Simulation summary

According to HSE06-D3(BJ)//r2SCAN+rVV10, the reaction O-[C4H12NSi]* + HfCl4 → O-HfCl3* + [C4H12NSi]Cl at a full inhibitor layer of bis(dimethylamino)dimethylsilane (bound by SiMe2(NMe2)2 + H* → SiC4H12N* + C2H7N; 1.8 per nm²), less one molecule per cell, on amorphous Al$_{2}$O$_{3}$ surface with an OH density of 7.2 nm⁻² (1.11 nm² supercell) (remark: not checked against measurements; one patch of a glass that a learned potential made; the slab has a lower form) has an E(adsorbed products) − E(separated reactants) of -1.13 eV and a reaction energy between isolated reactants and isolated products of 0.08 eV.
At the r2SCAN+rVV10//rev-vdW-DF2 level, the elementary step cyclo[C(C(CH$_{2}$)(CH$_{3}$))CHCHC(CH$_{2}$)CHCH]* + O* -> cyclo[C(C(CH)(CH$_{3}$))CHCHC(CH$_{2}$)CHCH]* + OH* on the Ru(0001) surface (remark: not checked against measurements) shows a reaction energy with each species adsorbed separately of 0.56 eV.
According to rev-vdW-DF2, the surface reaction H$_{2}$O$_{2}$(ads) → 2 OH(ads) on Rh(111) with CH$_{3}$C preadsorbed at a coverage of 6.0 nm⁻² (surface cell area 1.01 nm²) (remark: not checked against measurements) has a reaction energy with each species adsorbed separately of -2.41 eV.
According to RPBE//rev-vdW-DF2, the reaction CF2O* → CF2* + O* on Ir(211) (remark: not checked against measurements) has a reaction energy with each species adsorbed separately of -0.53 eV.
According to r2SCAN+rVV10, the reaction Si-O + H2O → Si-OH + H-O of one molecule with one Si-O bond in carbon-doped oxide (SiCOH) with one CH3 for every three Si (amorphous Si$_{30}$C$_{10}$O$_{55}$H$_{30}$ model) (at a typical Si–O–Si linkage of 164°, breaking bond 1.6 Å, target Si bonded to 4 O, leaving O to 2 Si) (remark: this method missed its lab check on reaction energies; the glass is a bond-switching model) has an energy of the product minus that of the free molecule plus the empty glass of 0.37 eV.
According to RPBE//rev-vdW-DF2, the Si$_{2}$Cl$_{6}$(a) → SiCl$_{2}$SiCl$_{3}$(a) + Cl(a) step on the C49-TiSi$_{2}$(021) slab terminated by Si (bulk cell with a < c < b) (remark: not checked against measurements) has a reaction energy with each species adsorbed separately of -0.65 eV.
At the rev-vdW-DF2 level, the reaction Zr(N(CH3)2)(Cp)* → Zr(Cp)* + N(CH3)2* on Si-terminated ZrSi2(021) (axes c < a < b) (remark: this method puts whole depositions too far uphill) shows a reaction energy with each species adsorbed separately of -0.73 eV.
According to rev-vdW-DF2//r2SCAN+rVV10, the etch step (*O)SiF3 + PF5(g) → *OPF4 + SiF4(g) (PF5 breaking the last Si-O back bond; once the site has reacted with 1 HF) on hydroxylated α-quartz SiO$_{2}$(0001) (9.7 geminal silanols/nm²) (1.44 nm² surface cell) (remark: not checked against measurements; other bonds change too) has a ΔE$_{rxn}$ with reactants and products at infinite separation of -0.29 eV and a reaction energy ΔE$_{r}$ (free reactants to adsorbed products, desorption excluded) of 1.85 eV.
At the r2SCAN+rVV10//rev-vdW-DF2 level, the dissociation of adsorbed cyclo[CH$_{2}$CHCHCHCHCH] into adsorbed C$_{6}$H$_{6}$ and H on the Mo(321) surface (remark: not checked against measurements) shows a reaction energy with each species adsorbed separately of -0.81 eV.
At the rev-vdW-DF2 level, CO$_{2}$* → CO* + O* on Ni/Si-terminated NiSi(111) (remark: not checked against measurements) shows a reaction energy with each species adsorbed separately of -0.64 eV.
According to r2SCAN+rVV10, the reaction Hf-O + HF → Hf-F + H-O of one molecule with one Hf-O bond in HfAl$_{2}$O$_{5}$ (amorphous) (search over bonds of this kind, lowest result) (remark: this method missed its lab check on reaction energies; a learned potential made the glass; the search is unsure in glasses with a metal; the attacked bond doesn't fully break) has an energy of the product minus that of the free molecule plus the empty glass of -1.45 eV.
At the r2SCAN+rVV10//rev-vdW-DF2 level, the dissociation of adsorbed Al(N(CH$_{3}$)$_{2}$)Cl$_{2}$ into adsorbed Al(N(CH$_{3}$)$_{2}$)Cl and Cl on Al/Ir-terminated IrAl(110) (remark: this method puts whole depositions too far uphill) shows a reaction energy with each species adsorbed separately of 0.01 eV.
At the rev-vdW-DF2//r2SCAN+rVV10 level, the ligand transfer F* + Si(CH3)3(NMe2) → NMe2* + SiF(CH3)3, which hands NMe2 to a top Hf atom (originally bonded to 5 F and 1 O) on amorphous HfO$_{2}$ with 6.7 F/nm² (1.19 nm² surface cell) (remark: not checked against measurements; one patch of a glass that a learned potential made; the product has a lower form; the surface is metastable, as it has a lower form) shows a ΔE (separated reactants → separated products) of 0.02 eV and a product desorption energy of 0.31 eV.
At the r2SCAN+rVV10 level, the reaction NMe3 → C3H8N* + H* (by C-H scission; NMe3 = trimethylamine) on clean W(110) (1.13 nm² supercell) (remark: not checked against measurements) shows a reaction energy from the separated reactants to the adsorbed products, with the surface annealed of -2.44 eV.
According to r2SCAN+rVV10, the reaction Cl* + H* → HCl(g) (recombinative desorption; both atoms leave one Ge atom) with both atoms from the first of two neighbouring top atoms that aren't dimerised (GeH-Cl and GeH-H) on 2×1-reconstructed Si(001), otherwise H-terminated (2.36 nm² surface cell) (remark: not checked against measurements) has an E$_{rxn}$ to fully separated products of 1.49 eV, a ΔE$_{r}$ to the adsorbed product state, prior to desorption of 1.24 eV and a desorption energy of the gaseous product of 0.25 eV.
At the RPBE//r2SCAN+rVV10 level, the etch step (*N)SiF3 + *Si-F → *N-*Si + SiF4(g), where the two that stay were already bonded before the step (SiF4 leaving, with a neighbour's F; once the site has reacted with 2 HF) on β-Si$_{3}$N$_{4}$(0001) surface terminated with 6.0 F and 6.0 NH per nm² (1.50 nm² surface cell) (remark: not checked against measurements; the product is barely a minimum) shows a reaction energy with the products still adsorbed of 1.99 eV.
According to r2SCAN+rVV10, the reaction In (adatom) + Si (top layer) → In (top layer) + Si (adatom) (an adatom's exchange into the top layer) on clean Si(001)-2×1, strained by −3.0% in its plane (2.22 nm² cell) (remark: not checked against measurements; its electronic state is in doubt) has an energy of reaction to the product, lowest-energy site found of 0.99 eV.
At the r2SCAN+rVV10 level, the reaction Si-N + H2O → Si-OH + H-N of one molecule with one Si-N bond in Si$_{2}$N$_{2}$O (amorphous) (single typical site: bond length 1.75 Å, Si under attack with 4 N neighbors, departing N with 3 Si neighbors and angles to the bond of 109° and 121°) (remark: this method missed its lab check on reaction energies; a learned potential made the glass; the attacked bond doesn't fully break) shows an energy of the product minus that of the free molecule plus the empty glass of 1.10 eV.
At the r2SCAN+rVV10//rev-vdW-DF2 level, the surface reaction RuCl₂(CO)₃_ads + H_ads → RuCl(CO)₃_ads + HCl_ads on Ru/Si-terminated CsCl-structure RuSi(110) (remark: this method puts whole depositions too far uphill) shows a reaction energy with each species adsorbed separately of 0.58 eV.
At the RPBE//rev-vdW-DF2 level, CCHCO* → CHC* + CO* on Ni(111) (remark: not checked against measurements) shows a reaction energy with each species adsorbed separately of -1.04 eV.
At the RPBE//rev-vdW-DF2 level, Ta(NH$_{2}$)I* decomposition to TaI* and NH$_{2}$* over the N-terminated (10$\bar{1}$1) facet of epsilon-TaN (remark: this method puts whole depositions too far uphill) shows a reaction energy with each species adsorbed separately of -0.05 eV.
At the r2SCAN+rVV10//rev-vdW-DF2 level, CH$_{3}$N(CH)CH$_{3}$* → CH$_{3}$N(C)CH$_{3}$* + H* on Al/Co-terminated CoAl(110) (remark: not checked against measurements; the slab's lower magnetic state isn't used) shows a reaction energy with each species adsorbed separately of -1.36 eV.
According to rev-vdW-DF2, the reaction CH$_{3}$C(O)CHC(CH$_{2}$)O* + O* → CH$_{2}$C(O)CHC(CH$_{2}$)O* + OH* on the Co(0001) surface (remark: not checked against measurements) has a reaction energy with each species adsorbed separately of 0.18 eV.
According to rev-vdW-DF2, the reaction Ru(EtCp)2* → Ru(cyclo[C(CHCH3)CHCHCHCH])(EtCp)* + H* on Al-terminated RuAl(100) (remark: this method puts whole depositions too far uphill; a bond is so stretched that an adsorbate may be little more than its pieces) has a reaction energy with each species adsorbed separately of -0.96 eV.
According to RPBE//r2SCAN+rVV10, the reaction Ge2H6(g) → GeH3* + GeH3* (dissociative adsorption; the two halves go to facing atoms of two dimer rows) at whichever two nearby dimer atoms give the lowest path (bare Si and bare Si) on clean Ge(001)-(2×1) surface with Si as the topmost atomic layer (2.56 nm² surface cell) (remark: not checked against measurements; a state with two lone dangling bonds may have a lower, spin-polarized form) has a reaction energy relative to the separated reactants of -1.26 eV.
At the RPBE//rev-vdW-DF2 level, CHC* → CH* + C* on Si-terminated NbSi$_{2}$(10$\bar{1}$2) (remark: not checked against measurements) shows a reaction energy with each species adsorbed separately of 0.49 eV.
According to r2SCAN+rVV10//rev-vdW-DF2, the reaction SiH* → H* + Si* on Si-terminated hexagonal MoSi2(10-11) (remark: not checked against measurements) has a reaction energy with each species adsorbed separately of -0.27 eV.
According to PBE0-D3(BJ) on r2SCAN+rVV10 geometries, the reaction Y-O + HF → Y-F + H-O of one molecule with one Y-O bond in Y$_{2}$O$_{3}$ (amorphous) (for cleavage of one 2.32 Å bond selected for a low transition-state energy, where the attacked Y has 6 O neighbors and the departing O has 3 Y neighbors, with angles of 96° and 131° to the bond at that O) (remark: the same calculation in r2SCAN+rVV10 missed its lab check on reaction energies; a learned potential made the glass; other bonds change too; the search is unsure in glasses with a metal; the molecule falls apart with no barrier) has an energy of the product minus that of the free molecule plus the empty glass of -2.08 eV.
According to RPBE//rev-vdW-DF2, scission of surface-bound CHCC into surface-bound CHC and a carbon adatom on the Al/Sc termination of Al$_{3}$Sc(111) (remark: not checked against measurements; an adsorbed atom has sunk below the surface) has a reaction energy with each species adsorbed separately of 0.44 eV.
At the optB88-vdW//rev-vdW-DF2 level, the decomposition of the NH adsorbate to H and N adatoms on silicon-terminated NiSi$_{2}$(111) (remark: not checked against measurements) shows a reaction energy with each species adsorbed separately of 0.61 eV.
At the r2SCAN+rVV10 level, the reaction [C6H6N]* + MoCl5 → Cl* + [C6H6N]MoCl4 at a full inhibitor layer of aniline (bound by aniline → C6H6N* + ½ H2; 4.5 per nm²) on bare TiN(100) (1.78 nm² cell) (remark: not checked against measurements; other bonds change too) shows a reaction energy between isolated reactants and isolated products of -0.45 eV.
According to rev-vdW-DF2, the reaction Mo(NH3)(CO)2* → Mo(NH3)(CO)* + CO* on Mo/N-terminated β-Mo2N(001) (remark: this method puts whole depositions too far uphill; the surface itself rearranges) has a reaction energy with each species adsorbed separately of 0.82 eV.